Calculated properties

Within PET-OMat-S (machine-learned potential), Zn₂SnSiP₄ (I4̄) is found to have an atomic volume of 21.2 A^3/atom.
C₁₄H₁₄N₄O₆ (P1̄) (1.5 GPa) was studied in rVV10, where its theoretical band gap equals 1.78 eV.
the U-Pd-Al compound UPd₂Al₃ (P6/mmm) was studied in WC (remark: not the ground state), where its DOS within ~0.2 eV of E_F equals 1.367 states/eV per atom, its spin polarisation of the electronic states near the Fermi level equals 69.49 % and its maximum spin magnetic moment on a single atom equals 1.962 μB. In the lab, it shows an ordered moment of 0.85 μB (hexagonal, for U).
Within r2SCAN, the silver indium tin antimonide Ag₂In₂SnSb (R3m) is found to have an elastic stiffness constant C33 of 69.62 GPa, an elastic stiffness constant C44 of 10.93 GPa, a ν (Hill average) of 0.410, a longitudinal acoustic velocity (polycrystalline average) of 3.140 km s⁻¹, a transverse sound velocity v_t of the polycrystalline aggregate of 1.227 km s⁻¹ and a θ_D from the mean sound velocity of 141.4 K.